Compound, Space group, System, Functional, Remark, Formation energy [eV]
Au2BiCu4Sn5, P3m1, "neutral Au-site vacancy (V(Au)) (site 1 of 2), 36-site supercell, all Δμ = 0 relative to the elemental phases", r2SCAN+SOC, doubtful: it includes the strain energy of another functional's geometry, 1.09